DFT results

Nb<sub>7</sub>S<sub>8</sub>(10-11) (space group P3m1) by r²SCAN -> surface energy 0.87 J/m²
Nb<sub>2</sub>VN<sub>3</sub> (space group P6<sub>3</sub>/mmc) by r²SCAN -> formation energy -1.30 eV per atom
MgNb<sub>2</sub>RuSe<sub>6</sub> (space group P2/m) by r2SCAN+rVV10 (remark: the magnetic order is undecided) -> largest atomic moment 0.18 μB, magnetisation 0.00 T, size of the spin polarisation at Fermi level 0.00 %, lead of parallel spins over the best other order -4 meV per magnetic atom
Cr<sub>2</sub>TcO<sub>6</sub> (space group P-31m) by r2SCANh -> formation energy -1.97 eV per atom
Mn2NbAl (space group Fm-3m), (210) surface by r²SCAN -> surface energy 2.00 J/m²
AlB<sub>3</sub>C<sub>3</sub> (space group R-3c) by r²SCAN -> net magnetic moment 0.00 μB per atom
LiGe (space group R-3m) by r²SCAN -> shear modulus 15 GPa, Young's modulus 40 GPa
MnRhP (space group Pnma) by r²SCAN -> computed band gap 0.00 eV